With r2SCAN, we obtain for Zn₄ZrTiO₈ (C2/m) a mean Bader basin volume V_Bader of Zn of 9.9 Å³, a mean Bader basin volume V_Bader of Zr of 9.8 Å³, a mean Bader basin volume V_Bader of Ti of 6.9 Å³ and a mean Bader basin volume V_Bader of O of 12.8 Å³.